Computed values

chalcopyrite GaCuTe2, temperature: 600, bands: hse06, carriers: holes, doping: 19 by AMSET without the carriers' screening of phonons (r2SCAN's bands fitted to HSE06's, with spin-orbit coupling) → Seebeck coefficient with 10¹⁹ holes per cm³ at 600 K by AMSET 350 μV/K, peak power factor with holes at 600 K by AMSET 29.7 μW/(cm K²), peak power factor with holes at 600 K by AMSET along the best axis 30.3 μW/(cm K²), ratio of the best axis's peak power factor with holes at 600 K by AMSET to the worst axis's at that doping 1.1, peak figure of merit with holes at 600 K for an assumed lattice 0.97